* AlInO3 [R3c], ε_biax = +0.8% in the (0001) plane: GGA-PBEsol electron effective mass m* 0.28 m_0
* Zr5CN4 [C2/m], ε_biax = -0.8% in the (100) plane: r²SCAN a-axis lattice constant 10.86 Å, b lattice parameter 3.236 Å, c lattice constant 7.932 Å, crystallographic density Dx 7.163 g/cm3, mean NN distance 2.277 Å, minimum first-shell coordination distance d_min of Zr 2.271 Å
* zinc-blende SiSn, +1% strain applied along the [111] axis: PET-OMat-S (machine-learned potential) (remark: without LO-TO splitting) maximum zone-center phonon frequency (no LO-TO splitting) 335 cm⁻¹
* Fe6PtPd5 [P4/mmm], -1.6% uniaxial strain along [100]: EAM (force field) mean atomic volume 13 Å^3/atom
* rutile-type SiO2, +3% strain applied along the [110] axis: GGA-PBEsol total energy per atom referenced to zero strain 10.90 meV/atom, uniaxial tensile stress (negative in compression) 14.72 GPa
* ZrRuC [P-62m], +2.4% biaxial strain in the (11-20) plane: PET-OMat-S (machine-learned potential) total energy per atom referenced to zero strain 19.23 meV/atom, half-trace of the in-plane stress tensor (compression negative) 9.739 GPa
* MnFe2Pd2Ni7 [P4mm], ε_biax = +1% in the (001) plane: PET-OMat-S (machine-learned potential) mean atomic volume 12 Å^3/atom
* In2PBr, two-dimensional structure, ε_biax = +2.4% in plane: GGA-PBEsol total energy per atom referenced to zero strain 7.710 meV/atom, mean in-plane stress (σxx + σyy)/2 (negative in compression) 1.903 N/m
* Zn6SeTe5 [P3m1], +2% strain applied along the [1-100] axis: GGA-PBE calculated energy band gap 0.7 eV
* GeSi3O8 [C2], at the lattice parameters of SnSi3O8: DFT-LDA calculated energy band gap 4.6 eV
* CuSe [P4/nmm]: r2SCAN+D3(BJ) crystallographic density Dx 6.358 g/cm3, mean NN distance 2.407 Å, a-axis lattice constant 3.737 Å, c lattice constant 5.331 Å, shortest Cu–X distance (X any atom) 2.407 Å; vs experimental value: CuSe (P63/mmc): density 6 g/cm³
* stannite Cu2HgSnSe4 [I-42m]: HSE calculated direct band gap 0.315 eV; vs experimental value: band gap 0.17 eV (stannite, 300 K, direct)
* BiSb3SeTe5 [Imm2], ε_biax = +0.75% in the (001) plane: vdW-DF-cx calculated energy band gap 0.0 eV
* Nb4As3P [C2], -1.6% biaxial strain in the (010) plane: r²SCAN total energy per atom referenced to zero strain 9.866 meV/atom, half-trace of the in-plane stress tensor (compression negative) -5.665 GPa
* HfVO4 [Pmn2_1]: PET-OMat-S (machine-learned potential) (remark: without LO-TO splitting) maximum zone-center phonon frequency (no LO-TO splitting) 686 cm⁻¹
* Pb2ZnN2 [I4/mmm], at 10 GPa: GGA-PBEsol a-axis lattice constant 3.661 Å, crystallographic density Dx 10.72 g/cm3, mean NN distance 2.026 Å, relative change in volume ΔV/V0 -12.37 %